Calculated properties

[revPBE+D3(BJ)] GaPSe4 [I-4], -2.4% biaxial strain in the (001) plane (remark: doubtful: it relaxed to a cell whose proportions differ from the given one's by over 8%): volume = 23.8 Å³ per atom
[LDA] ordered Hf₀.₅Zr₀.₅ [P6̄m2, hexagonal], under biaxial strain of -1% in the (0001) plane: density of states within about 0.2 eV of the Fermi level = 0.924 states/eV per atom, mean Fermi velocity = 3.042 10⁵ m/s, energy relative to the unstrained cell = 2.227 meV/atom, mean in-plane stress, positive in tension = -1.936 GPa
[GGA-PBE] SnPbLi₂ [P4/mmm, tetragonal], [110] axis strained uniaxially by -1.5%: mean transverse strain = 0.469 %
[GFN1-xTB (tight binding)] In₄PN₃ [P4̄3m, cubic]: volume = 19.6 Å³ per atom
[GGA-PBE] Cd₂OFCl [Cmme, orthorhombic], keeping the Pb₂OFCl lattice: computed smallest direct gap = 0.925 eV
[GGA-PBE] Hf3ZrO8 [P2/m] (remark: doubtful: it includes the strain energy of another functional's geometry): formation energy = -3.42 eV per atom
[AM05] Li2AuGe [F-43m]: density of states within about 0.2 eV of the Fermi level = 0.253 states/eV per atom, mean Fermi velocity = 9.928 10⁵ m/s
[r2SCAN+rVV10] NbTaK₂O₆ [C2, monoclinic]: computed smallest direct gap = 4.294 eV